When a top Al atom (originally bonded to 2 O and 2 F) carrying 2 Br (the surface has 2 F fewer) on a-Al<sub>2</sub>O<sub>3</sub> with 7.2 F/nm² (A = 1.11 nm² per surface cell) is calculated with r²SCAN+rVV10 (remark: a state may be metastable; one patch of a glass that a learned potential made; the surface is metastable, as it has a lower form), the Bader charge of the Al atom is 2.49 e, the sum of the Bader charges of the ligands is -1.57 e, the Δz of the Al atom (positive outward) is 0.51 Å, the smallest bond length linking the aluminum atom to the surface is 1.79 Å and the remaining surface coordination of the Al atom, ligands excluded is 2. We ran ωB97X-D3(BJ) on gaseous CaI2⁺ (doublet, rearranged, cation of: calcium diiodide) and found that its shortest Ca–I distance is 2.795 Å and its I–Ca–I angle is 70 deg. When an ordered monolayer of the carboxylic acid C3H6O2 (R-COOH → RCOO* + H*, R = ethyl, H* on a surface anion) on bare monoclinic HfO2(-111) (2.29 molecules per nm², 1 per cell) is calculated with rev-vdW-DF2, the number of adsorbate–surface bonds averaged over the molecules is 2 per molecule and the average length of the bonds between the molecule's oxygen and surface hafnium is 2.19 Å. When a free-standing rutile (P42/mnm) SnO<sub>2</sub>(001) slab with 11 cation layers (before adsorption) is calculated with LDA on r²SCAN+rVV10 geometries (remark: not checked against measurements), the specific surface energy (mean of both faces) is 2.2 J/m², the E − E<sub>bulk</sub>(rutile, P42/mnm) is 574.2 meV per cation and the abs. face-to-face vacuum-level offset is 0.00 eV. When an isolated system of one neutral rhenium atom and one neutral mercury atom (lowest unrestricted SCF solution located) is calculated with scalar-relativistic Hartree-Fock (remark: unlike r2SCAN's), the 2M_S at R = 1.5 Å is 5, the 2M_S at R = 1.6 Å is 7, the 2M_S at R = 1.8 Å is 7, the 2M_S at R = 2 Å is 7 and the 2M_S at R = 2.2 Å is 7. We ran r²SCAN+rVV10//rev-vdW-DF2 on the reaction Ir(CH2CHCH2)3* + O* → Ir(CH2CHCH2)2* + CH2CH(CH2)O* on Ir(111) (remark: this method puts whole depositions too far uphill) and found that its reaction energy with each species adsorbed separately is -3.05 eV. When (2,4-dimethylpentadienyl)(ethylcyclopentadienyl)ruthenium adsorbed on a full inhibitor layer of aniline (bound by aniline → C6H6N* + ½ H2; 4.5 per nm²) on TiN (100), bare (slab cell with a surface area of 1.78 nm²) is calculated with transition-state theory on optB88-vdW//r²SCAN+rVV10 (remark: not checked against measurements; its electronic state is in doubt; with estimated vibrations), the base-10 logarithm of the rate constant for desorption of the intact molecule in s⁻¹ at 150 °C is 11.9. We ran r²SCAN with semicore states on an O atom (bonded to 4 Zn at 1.92 to 2.03 Å) in amorphous In-Zn oxide (In:Zn = 1:2) (defect-free, quenched sample 2) (remark: such values missed their lab check; a learned potential made the glass) and found that its electric quadrupole coupling constant C_Q of the O-17 nucleus is 1.38 MHz.